Simulation summary

crystal & space group & case & theory & work function [eV] \\
\hline
Sr5Sn2Bi & I4/mcm & (001) surface & DFT-PBEsol & 3.37 \\
Sn$_2$Hf$_3$(221) slab & P4/mbm, no. 127 & - & DFT-r2SCAN & 4.19 \\